Computed values

- SiO2(101) (α-cristobalite, 4.9 single silanols/nm²), band of the Hf-O stretch of OH bonded to Hf (mixed with the motion of the slab's own bonds; the highest in wavenumber of 3 such; one mode per cell) at the reacting site before the step Hf-O-H* + SiH(NMe2)3 → Hf-O-SiH(NMe2)2* + HNMe2 (earlier: HfCl4 binds at O-H and loses Cl as HCl, then H2O replaces the grafted group's Cl with OH, releasing HCl (three times)), 1.6 nm² cell: r²SCAN+rVV10 average interatomic distance in the bonds that stretch 1.916 Å, k∥ (Cartesian, interatomic, along the bond) 25.1 eV/Å²